DFT results

When a sheet of InSe (+3% biaxial strain in its plane) is calculated with PET-MAD-S 1.6 (machine-learned potential), the frequency of the lowest Γ-point optical mode (negative values denote imaginary frequencies) is 33.00 1/cm.
We ran DFT-PBEsol on ordered Si₀.₅Ge₀.₅ (R3̄m, rhombohedral) (-0.5% biaxial strain in the (0001) plane) and found that its frequency of the lowest Γ-point optical mode (negative values denote imaginary frequencies) is 72.83 1/cm.
When GaAl₅P₃As₃ (P3m1, trigonal) (+1% biaxial strain in the (0001) plane) is calculated with DFT-r2SCAN, the frequency of the lowest Γ-point optical mode (negative values denote imaginary frequencies) is 52.47 1/cm, the orientationally averaged electronic relative permittivity εr,∞ is 8.206 and the directionally averaged long-wavelength refractive index is 2.865.
We ran PBE+rVV10L on a two-dimensional structure of MoSSe (+3.6% uniaxial strain along a shortest lattice vector) and found that its frequency of the lowest Γ-point optical mode (negative values denote imaginary frequencies) is 196.9 1/cm.
We ran DFT-PBEsol on Pb2InNbO6 (Amm2) and found that its frequency of the lowest Γ-point optical mode (negative values denote imaginary frequencies) is 46.72 1/cm.
When a two-dimensional structure of WSTe (-0.5% biaxial strain in its plane) is calculated with Stillinger-Weber (force field), the frequency of the lowest Γ-point optical mode (negative values denote imaginary frequencies) is 141.3 1/cm.
We ran PET-OMat-S (machine-learned potential) on ZrTaTi₂Si₄ (Pmm2, orthorhombic) and found that its frequency of the lowest Γ-point optical mode (negative values denote imaginary frequencies) is 36.08 1/cm.
When SnSi7 (P3m1) (on the lattice of GeSi7) is calculated with PET-MAD-S 1.6 (machine-learned potential), the frequency of the lowest Γ-point optical mode (negative values denote imaginary frequencies) is 55.11 1/cm.
When ordered Cd₀.₅Zn₀.₅Te (P3m1, trigonal) (+3% biaxial strain in the (0001) plane, other dimensions held) is calculated with DFT (LDA), the frequency of the lowest Γ-point optical mode (negative values denote imaginary frequencies) is 37.47 1/cm.
We ran PET-OMAD-S (machine-learned potential) on Ta₂VMoC₂ (P3m1, trigonal) and found that its frequency of the lowest Γ-point optical mode (negative values denote imaginary frequencies) is 56.30 1/cm.
We ran DFT-PBE on ordered Ga₀.₆₂₅Sc₀.₃₇₅N (P3m1, trigonal) (on the lattice of Ga5Al3N8) and found that its frequency of the lowest Γ-point optical mode (negative values denote imaginary frequencies) is 31.26 1/cm, its orientationally averaged electronic relative permittivity εr,∞ is 6.149, its directionally averaged long-wavelength refractive index is 2.480 and its refractive index difference ne − no is -0.016.
When ordered Ge₀.₇₅Si₀.₂₅ (P3̄m1, trigonal) (-1% biaxial strain in the (11-20) plane) is calculated with Tersoff (force field), the frequency of the lowest Γ-point optical mode (negative values denote imaginary frequencies) is 73.34 1/cm.
When ordered CdS₀.₇₅Se₀.₂₅ (P3m1, trigonal) is calculated with RPBE, the frequency of the lowest Γ-point optical mode (negative values denote imaginary frequencies) is 31.62 1/cm.
When ordered Ga₀.₅Al₀.₅Sb (R3m, rhombohedral) (-0.75% uniaxial strain along [0001]) is calculated with DFT (LDA), the frequency of the lowest Γ-point optical mode (negative values denote imaginary frequencies) is 45.72 1/cm.
When CoAgNi₂Ge₄ (Pm, monoclinic) is calculated with MACE-MPA-0 (machine-learned potential), the frequency of the lowest Γ-point optical mode (negative values denote imaginary frequencies) is 77.45 1/cm.
We ran CHGNet 0.3.0 (machine-learned potential) on ordered ZnSe₀.₅Te₀.₅ (R3m, rhombohedral) and found that its frequency of the lowest Γ-point optical mode (negative values denote imaginary frequencies) is 36.86 1/cm.
When Na₂NiAs₂ (Cmcm, orthorhombic) is calculated with PET-OMat-S (machine-learned potential), the frequency of the lowest Γ-point optical mode (negative values denote imaginary frequencies) is 57.91 1/cm.
When NiRu (P4/mmm, tetragonal) (on the lattice of NiCu) is calculated with DFT (LDA), the frequency of the lowest Γ-point optical mode (negative values denote imaginary frequencies) is 237.1 1/cm.
When SmMn2Si2 (I4/mmm) is calculated with MACE-MPA-0 (machine-learned potential), the frequency of the lowest Γ-point optical mode (negative values denote imaginary frequencies) is 142.2 1/cm.
When LuPb₂AsSe₆ (P4/mmm, tetragonal) is calculated with SevenNet-0 (machine-learned potential), the frequency of the lowest Γ-point optical mode (negative values denote imaginary frequencies) is -143.6 1/cm.
When Li₂MgZrO₄ (I4̄m2, tetragonal) (+1.6% uniaxial strain along [001], other dimensions held) is calculated with rigid-ion Morse (force field), the frequency of the lowest Γ-point optical mode (negative values denote imaginary frequencies) is -149.4 1/cm.
When KLi₂BN₂ (I4/mmm, tetragonal) (+1% biaxial strain in the (110) plane) is calculated with DFT (LDA), the frequency of the lowest Γ-point optical mode (negative values denote imaginary frequencies) is 91.18 1/cm and the orientationally averaged electronic relative permittivity εr,∞ is 3.621.
When MoSeTe (P6₃mc, hexagonal) (+1% biaxial strain in the (0001) plane) is calculated with PBE+D3(BJ), the frequency of the lowest Γ-point optical mode (negative values denote imaginary frequencies) is 30.43 1/cm.
When ordered Hf₀.₅Ti₀.₅O₂ (I4̄m2, tetragonal) is calculated with DFT-PBEsol (remark: doubtful), the frequency of the lowest Γ-point optical mode (negative values denote imaginary frequencies) is -123.6 1/cm.
We ran DFT-PBEsol on nickel monosilicide (Pmmn, orthorhombic) (-4.5% uniaxial strain along [001]) and found that its frequency of the lowest Γ-point optical mode (negative values denote imaginary frequencies) is 188.2 1/cm.
When RbN2 (I4/mmm) (on the lattice of CsN2) is calculated with DFT-PBE, the frequency of the lowest Γ-point optical mode (negative values denote imaginary frequencies) is 93.26 1/cm.
When alpha-dilithium oxide (+2% biaxial strain in the (111) plane, other dimensions held) is calculated with PBE+D3(BJ), the frequency of the lowest Γ-point optical mode (negative values denote imaginary frequencies) is 434.4 1/cm.
When RhPt (R3̄m, rhombohedral) is calculated with DFT-PBE, the frequency of the lowest Γ-point optical mode (negative values denote imaginary frequencies) is 117.9 1/cm.
When FeCo₉ (Amm2, orthorhombic) is calculated with EAM (force field), the frequency of the lowest Γ-point optical mode (negative values denote imaginary frequencies) is 63.71 1/cm.
We ran DFT-PBE on InGaAlAs₃ (P3m1, trigonal) and found that its frequency of the lowest Γ-point optical mode (negative values denote imaginary frequencies) is 44.81 1/cm.
We ran DFT-PBEsol on RbAuSe (Cmcm) (+2.4% biaxial strain in the (100) plane, other dimensions held) and found that its frequency of the lowest Γ-point optical mode (negative values denote imaginary frequencies) is 10.52 1/cm, its orientationally averaged electronic relative permittivity εr,∞ is 4.663 and its directionally averaged long-wavelength refractive index is 2.159.
When In₃GaAl₂Sb₆ (P4̄m2, tetragonal) (-2% biaxial strain in the (001) plane) is calculated with MACE-MPA-0 (machine-learned potential), the frequency of the lowest Γ-point optical mode (negative values denote imaginary frequencies) is 33.44 1/cm.